Task: estimate the PBEsol on r2SCAN+rVV10 geometries result for perovskite SrZrO3 with 2 Nd for Sr and 1 Sr vacancy in 8 formula units (lowest arrangement found, stress-free, space group Pm, pseudocubic axes a ≤ b ≤ c) (remark: not checked against measurements).
Answer: average a-axis dynamical effective charge of zirconium 5.70 e, average Zr Born charge Z* parallel to b 5.85 e, average c-axis Born charge of zirconium 5.93 e, average a-axis dynamical effective charge of oxygen -2.75 e, average O Born charge Z* parallel to b -2.77 e and average c-axis Born charge of oxygen -2.83 e

Task: estimate the rev-vdW-DF2 result for the reaction RuCp2* → Ru(cyclo[CCHCHCHCH])(Cp)* + H* on Al-terminated RuAl(100) precovered with 14.9 Al per nm² (lateral cell area: 1.61 nm²) (remark: this method missed its lab check on clean surfaces' barriers; the layer is metastable; DFT didn't follow the whole path; it binds differently on the clean surface).
Answer: difference in gas-referenced transition-state energy between the covered and clean surfaces (covered − clean) -0.09 eV

Q: What does LAK on r2SCAN geometries give for an O atom (bonded to 1 In and 3 Zn; 3.95 Å from the defect) at interstitial H (charge -1; as a hydroxyl; nearest metals Zn at 2.7 Å, In at 2.7 Å, Zn at 2.8 Å, Zn at 3.1 Å and Zn at 3.1 Å) in amorphous In-Zn oxide (In:Zn = 1:2) (remark: such values missed their lab check; a learned potential made the glass; it may ionize in a larger cell; metals trap two of the electrons, and in HSE06 such forms are almost never as stable as charge +1; includes a lasting rearrangement of the glass)?
A: The ¹⁷O quadrupolar coupling constant C_Q is -1.87 MHz.

Task: estimate the HSE06 ΔSCF on r2SCAN+rVV10 geometries result for a Si atom (in SiH3; bonded to 3 H, and to N of the surface) of reacted Si2H6 (split into H5NSi (with NH2 from the slab, with no bond to the surface) and SiH3 (on Si)) on (2×1)-reconstructed Si(100) surface with one Si–NH2 and one Si–H per dimer, all Si–NH2 on the same side of the row (adsorbed at a surface density of 0.85 × 10¹⁴ per cm²) (remark: its lab check passed, but had no case like this; other products may be lower).
Answer: BE(Si 2p3/2) relative to E_vac of the surface prior to adsorption (single-line experimental calibration) 105.44 eV and ΔBE(Si 2p3/2) vs. the substrate peak 2.09 eV

Q: What does harmonic transition-state theory on optB88-vdW//rev-vdW-DF2 give for the reaction CH3CH(CH3)OH* → CH3CH(CH3)O* + H* on Rh(111) precovered with 1.3 hfac per nm² (1.57 nm² cell, hfac: hexafluoroacetylacetonate) (remark: the same calculation in rev-vdW-DF2 missed its lab check on clean surfaces' barriers; the barrier may be too high, as the path starts above the reactants' lowest state; any barrier to entering the layer is left out; may be too fast, as any rise to the separated fragments isn't counted)?
A: The log₁₀ of the reaction probability per gas-surface collision at 300 °C, without blocking by the layer is -0.3.

Q: What does rev-vdW-DF2 give for Ti(N(CH3)2)2Cl adsorbed on Si/Ti-terminated Ti5Si3(0001) (remark: the program warned about an electronic state)?
A: The smallest bond length between Ti of the adsorbate and Si of the surface is 2.68 Å, the shortest titanium-titanium bond from adsorbate to surface is 2.69 Å, the smallest bond length between N of the adsorbate and Ti of the surface is 2.16 Å, the smallest bond length between Cl of the adsorbate and Ti of the surface is 2.48 Å, the maximum Ti–N bond distance in the adsorbate is 2.13 Å and the adsorbate C–N bond length is 1.48 Å.

Q: What does RPBE//r2SCAN+rVV10 give for the reaction O-H* + O-Al(OH)2* → (O)2Al(OH)* + H2O (condensation; following O-H* + AlMe3 → O-AlMe2* + CH4 and then O-AlMe2* + H2O → O-AlMe(OH)* + CH4 and then O-AlMe(OH)* + H2O → O-Al(OH)2* + CH4; the grafted Al is bonded to one O and one OH of the surface) on hydroxylated α-Al2O3(0001), with 15.3 bridging OH per nm² (1.37 nm² cell) (remark: not checked against measurements; the path ends above the lowest product, and the step's own rise may be far lower)?
A: The maximum rise in energy from any state to a later one on the full reaction and desorption profile is 0.75 eV.

Task: estimate the RPBE + harmonic transition-state theory on rescaled r2SCAN geometries and vibrations result for an added nitrogen atom in amorphous Ti35Al15N50 (mean across supercells, quantum tunneling not included) (remark: not checked against measurements; an unconverged hop may be higher; exchange with the host's own atoms wasn't searched, and may be easier; for H in metallic glasses such barriers are mostly above the measured ones; a learned potential made the glass; may be off by several orders of magnitude).
Answer: decimal logarithm of diffusivity D in m²·s⁻¹ at T = 25 °C -59.7, decimal logarithm of diffusivity D in m²·s⁻¹ at T = 100 °C -49.0 and decimal logarithm of diffusivity D in m²·s⁻¹ at T = 400 °C -30.1